First-principles data

Hf8C5 (space group R-3m) / DFT (PBEsol) / heat of formation -0.8 eV per atom
CsRbSnBr2Cl4 (space group I-4m2) / DFT (LDA) / heat of formation -1.7 eV per atom
L10 NiCu (space group P4/mmm) / DFT (PBEsol) / heat of formation 0.0 eV per atom
YHfZrTi (space group Cm) / AM05 / heat of formation 0.1 eV per atom
ZrTi2N3 (space group Immm) / PET-OMAD-S (machine-learned potential) / heat of formation -1.9 eV per atom
Ru2Co3Ir (space group P-3m1) / DFT (PBEsol) / heat of formation 0.1 eV per atom
ZrSnS2Se2 (space group Pm) / DFT (LDA) (remark: doubtful: it includes the strain energy of another functional's geometry) / heat of formation -0.9 eV per atom
ordered VTa0.5Nb0.5S4 (space group Immm) / MACE-MPA-0 (machine-learned potential) / heat of formation -0.8 eV per atom
VNb5N6 (space group P-6) / DFT (r2SCAN) / heat of formation -1.3 eV per atom
Sn2TiS4Se2 (space group Cm) / DFT (LDA) / heat of formation -0.7 eV per atom
WHfO4 (space group P2_1) / DFT (PBE) (remark: doubtful: it includes the strain energy of another functional's geometry) / heat of formation -2.5 eV per atom
TiNb3O8 (space group Cmmm) / MACE-MPA-0 (machine-learned potential) / heat of formation -2.7 eV per atom
tetragonal perovskite barium metaplumbate / DFT (PBEsol) / heat of formation -1.8 eV per atom
ordered ZnS0.4Se0.4Te0.2 (space group R3m) / DFT (PBE) (remark: doubtful: it includes the strain energy of another functional's geometry) / heat of formation -0.6 eV per atom
W2C (space group Pbcn) / SevenNet-0 (machine-learned potential) / heat of formation -0.2 eV per atom [experiment: W2C (phase not stated): formation enthalpy = -26.359 kJ/mol (298 K)]
SnCuO2 (space group Cm), sheet, 1 layer / MACE-MPA-0 (machine-learned potential) (remark: doubtful: it includes the strain energy of another functional's geometry) / heat of formation -0.9 eV per atom
WMoTe4 (space group Pmn21) / PBE+D3(BJ) / heat of formation -0.2 eV per atom
ordered In0.75Al0.25Sb0.125As0.875 (space group Amm2) / AM05 / heat of formation -0.2 eV per atom
ordered LiTa0.25Nb0.75O3 (space group R3) / DFT (PBE) / heat of formation -2.6 eV per atom
yttria (Y2O3) (space group P-42_1c) / DFT (PBEsol) / heat of formation -3.5 eV per atom [experiment: Y2O3 (C): formation enthalpy = -1905.3 kJ/mol (298 K)]
W2MoSi5Ge (space group P1) / DFT (PBEsol) (remark: doubtful: it includes the strain energy of another functional's geometry) / heat of formation -0.4 eV per atom
lead telluride (PbTe) (space group P6_3/mmc) / DFT (r2SCAN) / heat of formation -0.5 eV per atom [experiment: PbTe (Fm-3m): formation enthalpy = -69.45 kJ/mol (298 K)]
hexagonal rhenium diboride (space group P6_3/mmc) / PET-OMat-S (machine-learned potential) / heat of formation -0.4 eV per atom
AlInCO (space group P3m1) / MACE-MPA-0 (machine-learned potential) / heat of formation -0.5 eV per atom